Calculated properties

Within r2SCAN + SOC, electrons as charge carriers in elpasolite Cs$_{2}$NaInF$_{6}$ is found to have a Seebeck coefficient α for a doping density of 1e+18/cm³ at 600 K of -512 μV/K, a Seebeck coefficient α for a doping density of 1e+19/cm³ at 600 K of -316 μV/K and a Seebeck coefficient α for a doping density of 1e+20/cm³ at 600 K of -138 μV/K.
Holes in Ag2PO3F in C2/c was studied in HSE06 + SOC (remark: The holes are so heavy that they may hop rather than move in bands, which the calculation assumes), where its Seebeck coefficient α for a doping density of 1e+18/cm³ at 600 K equals 788 μV/K, its Seebeck coefficient α for a doping density of 1e+19/cm³ at 600 K equals 590 μV/K, its Seebeck coefficient α for a doping density of 1e+20/cm³ at 600 K equals 391 μV/K and its Seebeck coefficient α for a doping density of 1e+21/cm³ at 600 K equals 188 μV/K.
Within r2SCAN + SOC, electrons in Ba2SnSbP in P21/m (remark: The undoped crystal's own electrons and holes change the coefficient by 10 μV/K or more up to 10¹⁸ per cm³ at 300 K, up to 10¹⁹ at 600 K and up to 10²⁰ at 900 K, and the second set's often at heavier doping and lower temperature too. Those values hang on the gap, and on giving electrons and holes the same relaxation time. r2SCAN usually makes a gap too narrow. HSE06 gives these bands a gap of 0.23 eV) is found to have a Seebeck coefficient α for a doping density of 1e+18/cm³ at 600 K of -90 μV/K, a Seebeck coefficient α for a doping density of 1e+19/cm³ at 600 K of -119 μV/K and a Seebeck coefficient α for a doping density of 1e+20/cm³ at 600 K of -97 μV/K.
Within r2SCAN + SOC, holes in AgP$_{3}$O$_{8}$ in C2/m (remark: The holes are so heavy that they may hop rather than move in bands, which the calculation assumes) is found to have a Seebeck coefficient α for a doping density of 1e+18/cm³ at 600 K of 839 μV/K, a Seebeck coefficient α for a doping density of 1e+19/cm³ at 600 K of 641 μV/K, a Seebeck coefficient α for a doping density of 1e+20/cm³ at 600 K of 442 μV/K and a Seebeck coefficient α for a doping density of 1e+21/cm³ at 600 K of 240 μV/K.
Within r2SCAN + SOC, electrons as charge carriers in KLiO in Cmce is found to have a Seebeck coefficient α for a doping density of 1e+18/cm³ at 600 K of -488 μV/K, a Seebeck coefficient α for a doping density of 1e+19/cm³ at 600 K of -293 μV/K and a Seebeck coefficient α for a doping density of 1e+20/cm³ at 600 K of -121 μV/K.
Electrons as charge carriers in Li$_{2}$P$_{2}$S$_{6}$ in C2/m was studied in HSE06 + SOC, where its Seebeck coefficient α for a doping density of 1e+18/cm³ at 600 K equals -666 μV/K, its Seebeck coefficient α for a doping density of 1e+19/cm³ at 600 K equals -468 μV/K, its Seebeck coefficient α for a doping density of 1e+20/cm³ at 600 K equals -273 μV/K and its Seebeck coefficient α for a doping density of 1e+21/cm³ at 600 K equals -110 μV/K.
Within HSE06 + SOC, holes in pyrochlore yttrium dititanate in Fd$\bar{3}$m is found to have a Seebeck coefficient α for a doping density of 1e+18/cm³ at 600 K of 777 μV/K, a Seebeck coefficient α for a doping density of 1e+19/cm³ at 600 K of 578 μV/K, a Seebeck coefficient α for a doping density of 1e+20/cm³ at 600 K of 381 μV/K and a Seebeck coefficient α for a doping density of 1e+21/cm³ at 600 K of 186 μV/K.
Holes in AlSiTe$_{3}$ in P$\bar{3}$1m was studied in HSE06 + SOC, where its Seebeck coefficient α for a doping density of 1e+18/cm³ at 600 K equals 603 μV/K, its Seebeck coefficient α for a doping density of 1e+19/cm³ at 600 K equals 409 μV/K, its Seebeck coefficient α for a doping density of 1e+20/cm³ at 600 K equals 242 μV/K and its Seebeck coefficient α for a doping density of 1e+21/cm³ at 600 K equals 126 μV/K.
Electrons in BiTeI in P3m1 was studied in r2SCAN + SOC (remark: The undoped crystal's own electrons and holes change the coefficient by 10 μV/K or more up to 10¹⁸ per cm³ at 600 K and up to 10¹⁹ at 900 K, and the second set's often at heavier doping and lower temperature too. Those values hang on the gap, and on giving electrons and holes the same relaxation time. r2SCAN usually makes a gap too narrow. HSE06 gives these bands a gap of 0.44 eV), where its Seebeck coefficient α for a doping density of 1e+18/cm³ at 600 K equals -233 μV/K, its Seebeck coefficient α for a doping density of 1e+19/cm³ at 600 K equals -243 μV/K and its Seebeck coefficient α for a doping density of 1e+20/cm³ at 600 K equals -105 μV/K.
Holes in Ag$_{3}$SbS$_{4}$ in Pmn2$_{1}$ was studied in r2SCAN + SOC (remark: The undoped crystal's own electrons and holes change the coefficient by 10 μV/K or more up to 10¹⁸ per cm³ at 600 K and up to 10¹⁹ at 900 K, and the second set's often at heavier doping and lower temperature too. Those values, of which some even have their sign reversed, hang on the gap, and on giving electrons and holes the same relaxation time. r2SCAN usually makes a gap too narrow. HSE06 gives these bands a gap of 1.20 eV), where its Seebeck coefficient α for a doping density of 1e+18/cm³ at 600 K equals 408 μV/K, its Seebeck coefficient α for a doping density of 1e+19/cm³ at 600 K equals 466 μV/K, its Seebeck coefficient α for a doping density of 1e+20/cm³ at 600 K equals 284 μV/K and its Seebeck coefficient α for a doping density of 1e+21/cm³ at 600 K equals 134 μV/K.
Within HSE06 + SOC, electrons in SrY2Si3O10 in P-1 is found to have a Seebeck coefficient α for a doping density of 1e+18/cm³ at 600 K of -489 μV/K, a Seebeck coefficient α for a doping density of 1e+19/cm³ at 600 K of -294 μV/K and a Seebeck coefficient α for a doping density of 1e+20/cm³ at 600 K of -121 μV/K.
Within r2SCAN + SOC, holes in K$_{2}$TiHF$_{7}$ in P2$_{1}$/m (remark: The holes are so heavy that they may hop rather than move in bands, which the calculation assumes) is found to have a Seebeck coefficient α for a doping density of 1e+18/cm³ at 600 K of 881 μV/K, a Seebeck coefficient α for a doping density of 1e+19/cm³ at 600 K of 683 μV/K, a Seebeck coefficient α for a doping density of 1e+20/cm³ at 600 K of 484 μV/K and a Seebeck coefficient α for a doping density of 1e+21/cm³ at 600 K of 284 μV/K.